First-principles data

- InCu5Ga2 (I4/mmm, No. 139): PBEsol (remark: doubtful: the cell and its end members may not have kept one structure) ΔH_mix relative to In3Ga (Pm-3m) and Cu3Ga (Pm-3m) 103.3 meV atom⁻¹